Calculated properties

| compound | symmetry | case | functional | remark | result | observed |
|---|---|---|---|---|---|---|
| M-type LuTaO$_{4}$ | C2/c | - | RPBE | - | heat of formation -3.12 eV per atom | - |
| Li2TaNbO6 | R3 | +2.25% biaxial strain in the (10-10) plane | RPBE | doubtful | hole eff. mass (directional harmonic avg.) 2.034 m0 | - |
| SrPbNd$_{4}$O$_{8}$ | Amm2 | +3% isotropic strain within the (010) plane | PET-OMat-S (machine-learned potential) | - | energy relative to the unstrained structure 18.25 meV per atom; avg. in-plane stress (+ = tension) 5.327 GPa | - |
| MoSbF | P-6m2 | - | rev-vdW-DF2 | - | heat of formation -0.44 eV per atom | - |
| Ca$_{2}$CrNbO$_{6}$ | P2$_{1}$/m | - | PBE+U | - | net magnetic moment μ 0.00 Bohr magnetons per atom | - |
| NbWSe$_{4}$ | P$\bar{6}$m2 | -1.2% isotropic strain within the (0001) plane | GFN1-xTB (tight binding) | - | V/N 18.0 Å^3/atom | - |
| rutile GeO2 | P42/mnm | -1% uniaxial strain along [001] | PET-OMat-S+D3(BJ) (machine-learned potential) | without LO-TO splitting | highest phonon wavenumber at q = 0 (without LO–TO splitting) 804 cm^-1 | unstrained GeO2 (rutile, P42/mnm): highest zone-centre phonon 870 cm⁻¹ (B2g Raman) |
| Pb4SSeTe2 | C2 | - | r2SCAN+rVV10 | doubtful: it includes the strain energy of another functional's geometry | total-energy difference E − E(ordered Pmm2) 8.600 meV per atom | - |